First-principles data

Lu2Ni2Al (space group Immm) | r2SCAN+rVV10 | total magnetic moment per atom 0.0 Bohr magnetons per atom
Ni4Ir3 (space group I4/mmm) | r²SCAN (remark: the magnetic order is undecided) | total magnetic moment per atom 0.0 Bohr magnetons per atom
kalsilite KAlSiO₄ (space group P31c) | r2SCAN+rVV10 | total magnetic moment per atom 0.0 Bohr magnetons per atom
Hf₃AuN (space group Pm-3m) | r2SCAN+rVV10 | total magnetic moment per atom 0.0 Bohr magnetons per atom
LiBC₄N₄ (space group P-43m) | r2SCAN+rVV10 | total magnetic moment per atom 0.0 Bohr magnetons per atom
Dy₅Hg₂Bi (space group I4/mcm) | r²SCAN (remark: 4f moments left out) | total magnetic moment per atom 0.0 Bohr magnetons per atom
Cd₂Zn₂Te₃Se (space group C2) | HSEsol | total magnetic moment per atom 0.0 Bohr magnetons per atom
ZrGe₇F₃₂ (space group I-43m) | optB86b-vdW | total magnetic moment per atom 0.0 Bohr magnetons per atom